compound & theory & remark & electron Schottky barrier [eV] & hole Schottky barrier [eV] \\
\hline
P63/mmc Ti(10-11) on Fm-3m LiBr(100) & r2SCAN+rVV10 with HSE06 band edges & this method failed a lab check: a barrier's change between two metals on one substrate & 1.57 & 4.56 \\